First-principles data

Crystal	Space group	System	Method	Volume [Å³ per atom]
In₃NAsSb	P3m1, #156	+0.5% uniaxial strain along [1-100]	GGA-PBEsol	25
CaCdF₄	P4/mmm, #123	-	BEEF-vdW	14